{"compound": "Fe2Pt3", "space_group": "Fdd2", "system": "(010)-oriented surface, film thickness 6.5 Å", "method": "HSE06 hybrid DFT", "calculated bandgap energy [eV]": 0.00}
{"compound": "MgVI4", "space_group": "P2/m", "system": "nanosheet, 1-layer-thick film", "method": "HISS", "EA [eV]": 2.64}
{"compound": "HgZn2O3", "space_group": "Fdd2", "system": "(010)-oriented surface, film thickness 5.1 Å", "method": "BEEF-vdW", "valence band maximum below the vacuum level [eV]": 6.00}
{"compound": "LiCaAlN2", "space_group": "P21/c", "system": "In substituting for Ca, 1 in 8", "method": "optPBE-vdW", "net μ_spin per cell [μB]": 0.924, "maximum spin magnetic moment on a single atom [μB]": 0.240}